{"formula": "triclinic ordered Hf0.75Zr0.25O2", "sg": "#1", "xc": "DFT (PBE)", "electron effective mass [m_0]": 1.95}